* amorphous InGaZnO₄ (a-InGaZnO₄), In atom (bonded to 5 O; 3.23 Å from the defect) at an O vacancy (charge +2; the missing O was bonded to 1 In, 1 Ga and 1 Zn; nearest metals In at 2.2 Å, Ga at 2.4 Å, Zn at 2.7 Å, Zn at 2.8 Å and In at 3.2 Å): LAK on r2SCAN geometries (remark: such values missed their lab check, which had only other elements; a learned potential made the glass) quadrupole coupling constant C_Q of ¹¹⁵In -223 MHz